Within r2SCAN meta-GGA, orthorhombic Ca2PtAu (Amm2, No. 38) is found to have a hyperbolic bandwidth of 0.00 eV and a mean imaginary part of the interband dielectric function from 800 to 2500 nm of 9.0.
tetragonal Ba2Pd3AuSb4 (P-4m2, No. 115) was studied in r2SCAN+rVV10, where its hyperbolic bandwidth equals 0.00 eV and its mean imaginary part of the interband dielectric function from 800 to 2500 nm equals 28.
Within r2SCAN+rVV10, CaLaNiSi (R3m) is found to have a hyperbolic bandwidth of 0.00 eV and a mean imaginary part of the interband dielectric function from 800 to 2500 nm of 37.
Within r2SCAN meta-GGA, Zr4SnC2S (P-6m2) is found to have a hyperbolic bandwidth of 0.00 eV and a mean imaginary part of the interband dielectric function from 800 to 2500 nm of 30.
Within r2SCAN meta-GGA, tetragonal La2IrAuC (P4/mmm, No. 123) is found to have a hyperbolic bandwidth of 0.00 eV and a mean imaginary part of the interband dielectric function from 800 to 2500 nm of 21.
tetragonal La2Ir3PtSi4 (P-4m2, No. 115) was studied in r2SCAN meta-GGA, where its hyperbolic bandwidth equals 0.00 eV and its mean imaginary part of the interband dielectric function from 800 to 2500 nm equals 35.
Within r2SCAN meta-GGA, orthorhombic ordered Sr0.5Ca0.5Pt5 (Pmmm, No. 47) is found to have a hyperbolic bandwidth of 0.00 eV and a mean imaginary part of the interband dielectric function from 800 to 2500 nm of 53.
orthorhombic TaNbNi (Fddd, No. 70) was studied in r2SCAN meta-GGA, where its hyperbolic bandwidth equals 0.00 eV and its mean imaginary part of the interband dielectric function from 800 to 2500 nm equals 63.
tetragonal Ta5Nb4Rh (P4/mmm, No. 123) was studied in r2SCAN meta-GGA, where its hyperbolic bandwidth equals 0.00 eV and its mean imaginary part of the interband dielectric function from 800 to 2500 nm equals 49.
Within r2SCAN meta-GGA, orthorhombic Mg3Ag3Al2 (Immm, No. 71) is found to have a hyperbolic bandwidth of 0.00 eV and a mean imaginary part of the interband dielectric function from 800 to 2500 nm of 53.
orthorhombic Y3Mg2Rh3Zn (Amm2, No. 38) was studied in r2SCAN meta-GGA, where its hyperbolic bandwidth equals 0.00 eV and its mean imaginary part of the interband dielectric function from 800 to 2500 nm equals 41.
orthorhombic PtZnAl (Cmcm, No. 63) was studied in r2SCAN meta-GGA, where its hyperbolic bandwidth equals 0.00 eV and its mean imaginary part of the interband dielectric function from 800 to 2500 nm equals 22.
tetragonal La2ScIn (P4/mmm, No. 123) was studied in r2SCAN meta-GGA, where its hyperbolic bandwidth equals 0.00 eV and its mean imaginary part of the interband dielectric function from 800 to 2500 nm equals 45.
tetragonal Sc5PtCu4 (P4/mmm, No. 123) was studied in r2SCAN meta-GGA, where its hyperbolic bandwidth equals 0.00 eV and its mean imaginary part of the interband dielectric function from 800 to 2500 nm equals 19.
Within r2SCAN meta-GGA, tetragonal La5Ru2Sn (I4/mcm, No. 140) is found to have a hyperbolic bandwidth of 0.00 eV and a mean imaginary part of the interband dielectric function from 800 to 2500 nm of 36.
Within r2SCAN meta-GGA, tetragonal SrRhGe3 (I4mm, No. 107) is found to have a hyperbolic bandwidth of 0.00 eV and a mean imaginary part of the interband dielectric function from 800 to 2500 nm of 47.